Ta2O5 in non-crystalline form, reaction Ta-O + H2S → Ta-SH + H-O of one molecule with one Ta-O bond, initial state with the molecule next to one 1.84 Å bond chosen for a low-lying TS, where the attacked Ta has 6 O neighbors and the leaving O has 2 Ta, at 141° to that bond; r2SCAN+rVV10 (remark: a learned potential made the glass; other bonds change too); distance from the attacked Ta to the leaving O: 1.85 Å; distance from the attacked Ta to the molecule's S: 3.82 Å; distance from the molecule's S to the transferred H: 1.34 Å; distance from the leaving O to the transferred H: 3.83 Å